DFT results

Ge$_3$C$_5$ (No. 8) / PET-OMAD-S+D3(BJ) (machine-learned potential) (remark: doubtful: the cell and its end members may not have kept one structure) / mixing enthalpy (reference states: Ge and C, both in space group P63/mmc) 645.8 meV atom⁻¹
CsRbCdPb (Ama2) / EV93 / harmonic mean of the directional hole effective masses 1.395 m_0
ordered GaP$_{0.75}$Sb$_{0.25}$(100) surface (No. 121), 11.2 Å film / DFT (PBEsol) / E$_{vac}$ − E$_{VBM}$ 4.74 eV
Zn$_2$Cd$_3$HgS$_4$Se$_2$ (No. 1) / DFT (PBEsol) / average electron effective mass 0.08 m_0
ScZn$_2$SbO$_6$ (No. 146), neutral zinc vacancy (site 2 of 2), 40-atom cell, from the pure elements / DFT (PBEsol) / formation enthalpy 5.43 eV
La6Pd12PtZn4 (Amm2), middle pair / r2SCAN+rVV10 / DOS within ~0.4 eV of E$_F$ 0.381 states/eV per atom
Y5PtAu4 (P4/mmm), (101) surface, 10.4 Å film / DFT (r2SCAN) / avg. NN distance r$_{NN}$ 2.929 Å / height difference between the highest and lowest nuclei in the film 9.693 Å / shortest interatomic distance 2.755 Å
ordered Hf$_{0.5}$Zr$_{0.5}$AsS (No. 5), germanium-on-arsenic substitution, 1 in 10 / r2SCAN+SOC / DOS within ~0.4 eV of E$_F$ 0.184 states/eV per atom
YPd$_3$AuB (No. 162), neutral boron self-interstitial, 36-atom cell, from the pure elements / DFT (PBEsol) / formation enthalpy 1.80 eV
CaYIr (F-43m), (110) surface, 11.9 Å film / N12-SX / workfunction 2.85 eV
ordered TaTi$_3$Si$_{2.5}$Ge$_{1.5}$ (No. 6), niobium-on-tantalum substitution (next to 3 Ge, 5 Si, 2 Ta and 2 Ti), 1 in 4 / PET-MAD-S 1.6 (machine-learned potential) / substitution energy E$_{sub}$ -0.16 eV
HfTi$_2$SiO$_8$ (No. 35), neutral oxygen vacancy (next to 1 Hf and 2 Ti), 48-atom cell / DFT (r2SCAN) (remark: doubtful: the cell isn't fully relaxed) / theoretical largest eigenvalue gap in the neighborhood of the Fermi level 2.009 eV / theoretical energy gap between occupied and unoccupied states 0.147 eV
TiClI2 (Ama2), neutral Ti vacancy, 32-atom cell, from the pure elements / PET-OMat-S (machine-learned potential) (remark: doubtful: it includes the strain energy of another functional's geometry) / formation enthalpy 2.14 eV
Ta2BSe2, sheet / DFT (PBEsol) / DOS within ~0.4 eV of E$_F$ 0.360 states/eV per atom
Hf$_2$ZnC(001) surface (No. 63), 6.7 Å film / vdW-DF3-opt1 / DOS within ~0.2 eV of E$_F$ 0.483 states/eV per atom
Sc$_6$PtTe$_2$(10$\bar{1}$0) surface (No. 189), 20.1 Å film / hybrid DFT (HSE06) (remark: doubtful: it includes the strain energy of another functional's geometry) / surface energy per unit area 0.81 J m-2
Sc$_7$NiCl$_{12}$ (No. 148) / PBEsol0 / maximum local spin moment 0.659 Bohr magnetons
RhPd$_2$Cu$_5$(100) surface (No. 139), 9.5 Å film / MS-PBEl / workfunction 4.76 eV
Co$_{20}$Al$_3$B$_6$ (No. 225), bromine-on-boron substitution, 1 in 6 / optB88-vdW (remark: doubtful: it includes the strain energy of another functional's geometry) / substitution energy E$_{sub}$ 4.38 eV
Hf6AgSb2 (P-62m), (10-10) surface, 13.3 Å film / DFT (r2SCAN) / DOS within ~0.2 eV of E$_F$ 0.839 states/eV per atom
Sc$_4$RuPd$_3$ (No. 123) / DFT (r2SCAN) / a 3.268 Å / unit-cell edge length c 13.05 Å / crystal density 7.150 g/cm3 / avg. NN distance r$_{NN}$ 2.803 Å / shortest interatomic distance 2.770 Å
K2SbBr5 (C2) / PET-OMAD-S (machine-learned potential) (remark: without LO-TO splitting) / highest optical phonon frequency at Γ 160 1/cm
BaMg$_6$Sn$_2$ (No. 123), lithium-on-magnesium substitution (14-fold site), 1 in 24 / rev-vdW-DF2 / DOS within ~0.4 eV of E$_F$ 0.307 states/eV per atom
ScCoGa$_3$ (No. 221), lithium-on-gallium substitution (14-fold site), 1 in 18 / DFT (r2SCAN) / substitution energy E$_{sub}$ -0.34 eV